Calculated properties

Compound, Symmetry, Case, Theory, Remark, Result
"single CH4 molecule on suspended single-layer h-BN containing a one-ring, six-atom vacancy with 6 singly H-terminated edge atoms", -, in its physisorption well on the way out, r2SCAN+rVV10, -, d(COM–sheet mid-plane) 2.75 Å; lateral distance of the center of mass from the defect center 0.19 Å; Bader net charge Q_mol on the molecule 0.00 e; shortest distance from the molecule's H to the sheet's H 2.54 Å; minimum distance between H of the molecule and B of the sheet 3.12 Å; longest C-H bond length in the molecule 1.091 Å
gas-phase ion-pair formation e⁻ + Mg(NH2)(NEtMe) → Mg(NH2)⁻ + NEtMe⁺ (rearranged) + e⁻, -, -, PBE0-D3(BJ)//ωB97X-D3(BJ), not checked against measurements, 0 K thermochemical limit for the reaction 7.04 eV
Ru + PH3 dissociation channel of the isolated Ru(PH3) molecule, -, -, CCSD(T)//ωB97X-D3(BJ), "not checked against measurements; a species has a lower, rearranged form; an atom's spin-orbit lowering may be too small", bond cleavage energy at 0 K 1.15 eV
"amorphous mixed oxide of indium, gallium and zinc in the atomic proportions 1:3:6", -, "O atom (bonded to 1 Ga and 2 Zn; 3.01 Å from the defect) at an O vacancy holding one H (charge +1; as H on metal; the missing O was bonded to 2 Ga and 1 Zn; nearest metals Ga at 1.8 Å, Zn at 2.3 Å, Ga at 2.3 Å, Zn at 3.1 Å and Ga at 3.1 Å)", LAK on r2SCAN geometries, such values missed their lab check; a learned potential made the glass, C_Q(¹⁷O) 4.64 MHz
reaction Ti(HN(CH3)2)(N(CH3)2)2(NH2)(Cp)* → Ti(N(CH3)2)2(NH2)(Cp)* + HN(CH3)2* on N/Ti-terminated TiN(100), -, -, harmonic transition-state theory on r2SCAN+rVV10//rev-vdW-DF2, the same calculation in rev-vdW-DF2 missed its lab check on barriers, "log10 of the forward rate coefficient in s⁻¹ at 200 °C 12.6; log10 of the forward rate coefficient in s⁻¹ at 300 °C 12.7; log10 of the forward rate coefficient in s⁻¹ at 400 °C 12.7; log10 of the reverse rate coefficient in s⁻¹ per surface site at 300 °C, for unit coverages of the reacting species -2.1"
clean ruthenium (0001) surface, -, "reaction MoCl5 → MoCl4* + Cl* at a full inhibitor layer of 3-hexyne (bound by hexyne → C6H9* + ½ H2; 3.2 per nm²), less one molecule per cell,, 1.57 nm² supercell", rev-vdW-DF2//r2SCAN+rVV10, not checked against measurements; its electronic state is in doubt, "reaction energy before product desorption, relative to the separated reactants -3.32 eV"
dissociation of adsorbed CHNH into adsorbed HCN and H on Ni/Si-terminated NiSi(010) (b < a < c setting), -, -, harmonic transition-state theory on r2SCAN+rVV10//rev-vdW-DF2, the same calculation in rev-vdW-DF2 missed its lab check on barriers, "log10 of the forward rate coefficient in s⁻¹ at 200 °C 1.0; log10 of the forward rate coefficient in s⁻¹ at 300 °C 3.1; log10 of the forward rate coefficient in s⁻¹ at 400 °C 4.6; log10 of the reverse rate coefficient in s⁻¹ per surface site at 300 °C, for unit coverages of the reacting species 3.7"
an adlayer of atomic Si on Si-terminated C49-TiSi2(021) (axes a < c < b), -, 1.36 nm² cell, RPBE//rev-vdW-DF2, not checked against measurements, "average formation energy per adsorbate at a coverage of 0.7 nm⁻², relative to gas-phase SiH4 and H2 0.00 eV; average formation energy per adsorbate at a coverage of 3.7 nm⁻², relative to gas-phase SiH4 and H2 -0.27 eV; average formation energy per adsorbate at a coverage of 13.3 nm⁻², relative to gas-phase SiH4 and H2 0.03 eV; average formation energy per adsorbate at a coverage of 15.5 nm⁻², relative to gas-phase SiH4 and H2 0.09 eV"
O-enriched TiN(001)/monoclinic HfO2(010)/TiN(001) heterostructure (O excess of 7.5 nm⁻²), -, O atom (bonded to 2 Ti at 1.87 to 1.98 Å and 1 Hf at 2.03 Å; 1.6 Å into the monoclinic HfO2(010) from the electrode's outer plane) in a stack, DFT-r2SCAN, one small model of the interface, O Bader charge (ground state) -1.19 e; increase in electron population on the core-hole atom from states within about 1 eV of the Fermi energy -0.01
"hydroxylated wurtzite ZnO(0001), OH_br density = 5.6 nm⁻² (br = bridging)", -, "reaction O-H* + Sn(OMe)4 → O-Sn(OMe)3* + MeOH (first ligand exchange), 1.08 nm² surface cell", transition-state theory on r2SCAN+rVV10, this method missed its lab check on barriers; other bonds change too; the polar slab has an unscreened field; the products lie above the transition state, log10 of the rate coefficient in s⁻¹ for crossing the barrier out of the adsorbed state at 100 °C 5.5; log10 of the rate coefficient in s⁻¹ for crossing the barrier out of the adsorbed state at 200 °C 7.2; log10 of the rate coefficient in s⁻¹ for crossing the barrier out of the adsorbed state at 300 °C 8.4; log10 of the rate coefficient in s⁻¹ for crossing the barrier out of the adsorbed state at 400 °C 9.2
Sb substituting for Si at the Σ9 (221)[1-10] symmetric tilt grain boundary in fluorite CoSi2, -, one impurity atom per 1.27 nm², DFT-PBEsol, not checked against measurements, "E_seg,min (from a substitutional site in bulk CoSi2, negative if bound) -0.63 eV"
B-Ta2O5, -, Cd_Ta, r2SCAN with HSE06 band edges, -, "E_ZPL (electron capture, initial charge +1) 3.07 eV; relaxation energy for electron capture in charge state +1 2.74 eV; mean phonon energy of the q → q − 1 electron-capture transition with q = +1 29 meV; lower bound on the Huang–Rhys factor S for electron capture in charge state +1 93.3; classical electron capture barrier ΔE_b (initial charge +1) 0.01 eV"
amorphous InGaZnO4, -, "O atom (of a hydroxyl; neighbours Zn at 1.99 Å (which has 5 O), Ga at 2.01 Å (5 O), Zn at 2.25 Å (4 O); H at 0.989 Å; 0.99 Å from the defect) at interstitial H (charge +1; as a hydroxyl; nearest metals Ga at 2.5 Å, Zn at 2.5 Å, Zn at 2.7 Å, Ga at 2.7 Å and Ga at 2.8 Å), spectrum broadened by 1 eV, photon energies calibrated using the experimental ZnO peak", r2SCAN with a full core hole, not checked against measurements; a learned potential made the glass; includes a lasting rearrangement of the glass, "oxygen K-edge photoabsorption cross section at peak 1 of 2 0.90 Mb; O K-edge XANES peak height (absolute cross section, 2nd of 2 peaks) 1.42 Mb"
amorphous In-Ga-Zn oxide (In:Ga:Zn = 5:1:3), -, "Zn atom (neighbours O at 1.95, 1.98, 2.00 and 2.01 Å; H at 1.79 Å; nearest metal Ga at 2.84 Å; 1.79 Å from the defect) at interstitial H (charge 0; as H on metal; nearest metals Zn at 1.8 Å, In at 2.0 Å, In at 2.7 Å, Zn at 2.9 Å and Zn at 3.6 Å)", LAK on r2SCAN geometries, a learned potential made the glass; the structure isn't a minimum in HSE06; the isotropic part lacks core polarization; this form is never the stable one in HSE06, isotropic value of the ⁶⁷Zn hyperfine A tensor -53.3 MHz; smallest-magnitude principal value of the ⁶⁷Zn hyperfine tensor -39.4 MHz; intermediate-magnitude principal value of the ⁶⁷Zn hyperfine tensor -48.5 MHz; ⁶⁷Zn HFC tensor principal value of greatest magnitude -72.0 MHz
alpha-Al2O3, "R-3c, #167", "Pd_Al, total magnetic moment 1 μB for q = 0 and 2 μB for q = -1", DFT-HSE06, "the carrier changes its orbital on the way; from an extrapolated curve; such barriers missed their lab check, and real ones can be far lower", "classical thermal barrier for hole capture from the 1D configuration-coordinate model, starting charge state -1 0.88 eV"
O + Pd system (two neutral atoms in free space), -, "most stable electronic state found, E = 0 for the dissociated atoms", scalar-relativistic r2SCAN, not checked against measurements, interatomic potential at 0.5 Å 739.7 eV; interatomic potential at 0.6 Å 398.6 eV; interatomic potential at 0.7 Å 219.3 eV; interatomic potential at 0.8 Å 125.1 eV; interatomic potential at 0.9 Å 73.06 eV; interatomic potential at 1 Å 42.55 eV